{"formula": "CuAgIrBr6", "sg": "#146", "case": "+2.4% biaxial strain parallel to (0001)", "xc": "LDA", "remark": "doubtful: the smearing may have much effect on the result", "spin polarisation near the Fermi level [%]": -15.62, "largest spin moment on one atom [μB]": 0.164}
{"formula": "CoRu3Ni3", "sg": "#44", "xc": "PET-OMat-S (machine-learned potential)", "lowest optical phonon at the zone centre (negative if imaginary) [cm⁻¹]": 83.42}